In7GaSe4S4 [P3m1] by r2SCAN+D3(BJ) → V/N 27 Å3/atom
cadmium lead selenide CdPb₄Se₅ [No. 139] by HSE06 → V/N 28 Å3/atom